{"formula": "Cs₂GeCl₆", "sg": "Fm-3m, #225", "xc": "G₀W₀@r2SCAN (with r2SCAN's spin-orbit coupling added)", "theoretical direct bandgap E_g,dir (G0W0 with SOC) [eV]": 5.00, "theoretical difference between the direct and fundamental band gaps (G0W0+SOC) [eV]": 0.00}
{"formula": "calcium ferrite-type SrIn₂O₄", "xc": "G₀W₀@r2SCAN (with r2SCAN's spin-orbit coupling added)", "theoretical direct bandgap E_g,dir (G0W0 with SOC) [eV]": 3.99, "theoretical difference between the direct and fundamental band gaps (G0W0+SOC) [eV]": 0.05}
{"formula": "Cd₃Se₂S", "sg": "Cc, #9", "xc": "G₀W₀@r2SCAN (with r2SCAN's spin-orbit coupling added)", "theoretical direct bandgap E_g,dir (G0W0 with SOC) [eV]": 1.81, "theoretical difference between the direct and fundamental band gaps (G0W0+SOC) [eV]": 0.00}
{"formula": "Zn₂SeS", "sg": "P-4m2, #115", "xc": "G₀W₀@r2SCAN (with r2SCAN's spin-orbit coupling added)", "theoretical direct bandgap E_g,dir (G0W0 with SOC) [eV]": 3.05, "theoretical difference between the direct and fundamental band gaps (G0W0+SOC) [eV]": 0.00}
{"formula": "Cs4ZnP2", "sg": "R-3m", "xc": "G₀W₀@r2SCAN (with r2SCAN's spin-orbit coupling added)", "theoretical direct bandgap E_g,dir (G0W0 with SOC) [eV]": 2.11, "theoretical difference between the direct and fundamental band gaps (G0W0+SOC) [eV]": 0.26}
{"formula": "Rh2S3", "sg": "Pbcn", "xc": "G₀W₀@r2SCAN (with r2SCAN's spin-orbit coupling added)", "theoretical direct bandgap E_g,dir (G0W0 with SOC) [eV]": 1.00, "theoretical difference between the direct and fundamental band gaps (G0W0+SOC) [eV]": 0.00}
{"formula": "NaInBr₄", "sg": "P2₁2₁2₁, #19", "xc": "G₀W₀@r2SCAN (with r2SCAN's spin-orbit coupling added)", "theoretical direct bandgap E_g,dir (G0W0 with SOC) [eV]": 5.10, "theoretical difference between the direct and fundamental band gaps (G0W0+SOC) [eV]": 0.00}
{"formula": "Li₂Ca₄Si₄O₁₃", "sg": "P-1, #2", "xc": "G₀W₀@r2SCAN", "theoretical direct bandgap E_g,dir (G0W0 with SOC) [eV]": 7.71, "theoretical difference between the direct and fundamental band gaps (G0W0+SOC) [eV]": 0.02}
{"formula": "spinel ZnGa2O4", "sg": "Fd-3m", "xc": "G₀W₀@r2SCAN (with r2SCAN's spin-orbit coupling added)", "theoretical direct bandgap E_g,dir (G0W0 with SOC) [eV]": 5.23, "theoretical difference between the direct and fundamental band gaps (G0W0+SOC) [eV]": 0.25}
{"formula": "Zn₂GeSiN₄", "sg": "P2₁, #4", "xc": "G₀W₀@r2SCAN (with r2SCAN's spin-orbit coupling added)", "theoretical direct bandgap E_g,dir (G0W0 with SOC) [eV]": 4.49, "theoretical difference between the direct and fundamental band gaps (G0W0+SOC) [eV]": 0.00}
{"formula": "Ag₂AlBSe₄", "sg": "I-4, #82", "xc": "G₀W₀@r2SCAN (with r2SCAN's spin-orbit coupling added)", "theoretical direct bandgap E_g,dir (G0W0 with SOC) [eV]": 2.60, "theoretical difference between the direct and fundamental band gaps (G0W0+SOC) [eV]": 0.00}
{"formula": "Ca₂CdSb₂", "sg": "Pnma, #62", "xc": "G₀W₀@r2SCAN (with r2SCAN's spin-orbit coupling added)", "theoretical direct bandgap E_g,dir (G0W0 with SOC) [eV]": 1.13, "theoretical difference between the direct and fundamental band gaps (G0W0+SOC) [eV]": 0.00}
{"formula": "CdSiN₂", "sg": "Pna2₁, #33", "xc": "G₀W₀@r2SCAN (with r2SCAN's spin-orbit coupling added)", "theoretical direct bandgap E_g,dir (G0W0 with SOC) [eV]": 3.59, "theoretical difference between the direct and fundamental band gaps (G0W0+SOC) [eV]": 0.56}
{"formula": "SrZn(SeO₃)₂", "sg": "P2₁/c, #14", "xc": "G₀W₀@r2SCAN (with r2SCAN's spin-orbit coupling added)", "theoretical direct bandgap E_g,dir (G0W0 with SOC) [eV]": 7.19, "theoretical difference between the direct and fundamental band gaps (G0W0+SOC) [eV]": 0.02}
{"formula": "HfW₂O₈", "sg": "C2/m, #12", "xc": "G₀W₀@r2SCAN (with r2SCAN's spin-orbit coupling added)", "theoretical direct bandgap E_g,dir (G0W0 with SOC) [eV]": 5.49, "theoretical difference between the direct and fundamental band gaps (G0W0+SOC) [eV]": 0.05}
{"formula": "In₄AsP₃", "sg": "Amm2, #38", "xc": "G₀W₀@r2SCAN (with r2SCAN's spin-orbit coupling added)", "theoretical direct bandgap E_g,dir (G0W0 with SOC) [eV]": 1.07, "theoretical difference between the direct and fundamental band gaps (G0W0+SOC) [eV]": 0.00}